Calculated properties

Within PBEsol, trigonal Cd3Hg2ZnS6 (P3m1) is found to have an E_form of -0.5 eV atom⁻¹.
HfZrN2 (C2/m) (-0.5% biaxial strain in the (001) plane) was studied in r2SCAN, where its lattice parameter a equals 13.95 Å, its unit cell dimension b equals 3.196 Å, its lattice parameter c equals 6.470 Å, its ρ equals 10.55 g/cc, its mean nearest-neighbor separation equals 2.236 Å and its minimum first-shell distance around N equals 2.214 Å.
monoclinic Rb2Si3Te5 (C2/m) was studied in HSE06, where its calculated smallest valence-to-conduction band gap at the same k-point equals 0.479 eV.
Within r²SCAN+D3(BJ), trigonal Ta2HfS2Se4 (P3m1) (under 4 GPa) is found to have a mean atomic volume of 21 A^3/atom.
Within PBEsol, hexagonal TiZnGa (P63/mmc) is found to have a D(E) averaged from about 0.2 eV below to about 0.2 eV above E_F of 0.469 states/eV per atom, a modulus of rigidity (Hill average) of 87.25 GPa, a VRH-averaged elastic modulus E of 212.3 GPa, an elastic stiffness constant C11 of 248.6 GPa, an elastic stiffness constant C12 of 80.79 GPa and an elastic stiffness constant C13 of 67.03 GPa.
Within HSE06, orthorhombic RbZnAuTe2 (Cmme) (biaxially strained by +2.4% in the (010) plane) is found to have a d_max from Au to its first coordination shell of 2.599 Å and a lattice strain Δd/d_0 of the (010) planes of -1.968 %.
monoclinic PdAuAg2Bi6 (P2) was studied in MACE-MPA-0 (machine-learned potential) (remark: without LO-TO splitting), where its highest Γ-point phonon frequency equals 118 cm-1.
cubic Ir2ZnGa (Fm-3m) was studied in r2SCAN, where its E_form equals -0.4 eV atom⁻¹.
Within HSE06@PBE, orthorhombic Cs3AuGe4 (Pmmn) (-1.5% [010] uniaxial strain) is found to have a calculated energy gap of 1.3 eV.
Within PET-OMat-S (machine-learned potential), C15 NbCo2 (Fd-3m) (-1.5% [001] uniaxial strain) is found to have a strain energy of 2.251 meV/atom and a stress along the uniaxial loading direction (positive for tension) of -3.772 GPa.
Within rVV10, hexagonal Fe3PbTe2 (P63/mmc) is found to have a lowest optical phonon frequency at Γ (imaginary shown as negative) of 18.64 cm-1.
Ni7Ge3Si (P-6m2) was studied in HSE06, where its D(E) averaged from about 0.4 eV below to about 0.4 eV above E_F equals 0.368 states/eV per atom.